AlInMgF6 (space group P312), electron carriers by r2SCAN with spin–orbit coupling => highest power factor over relaxation time (300 K) 13 ×10¹⁰ W/(m K² s), highest power factor over relaxation time (600 K) 33 ×10¹⁰ W/(m K² s), highest power factor over relaxation time (900 K) 49 ×10¹⁰ W/(m K² s)
W3Ca2O8 (space group Cm), electron carriers by HSE06 with spin–orbit coupling => highest power factor over relaxation time (300 K) 17 ×10¹⁰ W/(m K² s), highest power factor over relaxation time (600 K) 24 ×10¹⁰ W/(m K² s), highest power factor over relaxation time (900 K) 26 ×10¹⁰ W/(m K² s)
BeBaSiO4 (space group Cm), free holes by HSE06 with spin–orbit coupling => highest power factor over relaxation time (300 K) 18 ×10¹⁰ W/(m K² s), highest power factor over relaxation time (600 K) 36 ×10¹⁰ W/(m K² s), highest power factor over relaxation time (900 K) 46 ×10¹⁰ W/(m K² s)
Zn2GeSiP4 (space group I-4), free holes by r2SCAN with spin–orbit coupling => highest power factor over relaxation time (300 K) 17 ×10¹⁰ W/(m K² s), highest power factor over relaxation time (600 K) 48 ×10¹⁰ W/(m K² s), highest power factor over relaxation time (900 K) 83 ×10¹⁰ W/(m K² s)